DFT results

NiMo3F20 (P-1, triclinic) was studied in r2SCAN+U+rVV10 (remark: the magnetic order is undecided), where its largest atom-resolved magnetic moment equals 1.74 μ_B, its saturation magnetization equals 0.07 T and its energy change from FM to the most stable non-FM ordering equals -1 meV per magnetic atom.

Ni3IrAs4Se4 (P1) was studied in r²SCAN (remark: the magnetic order is undecided), where its largest atom-resolved magnetic moment equals 0.64 μ_B, its saturation magnetization equals 0.00 T, its spin polarization ratio at the Fermi energy (absolute value) equals 0.00 % and its energy change from FM to the most stable non-FM ordering equals -4 meV per magnetic atom.

Within r²SCAN, Ti8Ir4PtAu3Zn2 (Cmmm, orthorhombic) (remark: the magnetic order is undecided) is found to have a largest atom-resolved magnetic moment of 0.58 μ_B, a saturation magnetization of 0.04 T and a spin polarization ratio at the Fermi energy (absolute value) of 7 %.

Co2Mn4O11 (P-1, triclinic) was studied in r2SCAN+U, where its largest atom-resolved magnetic moment equals 2.54 μ_B, its saturation magnetization equals 0.00 T and its energy change from FM to the most stable non-FM ordering equals -22 meV per magnetic atom.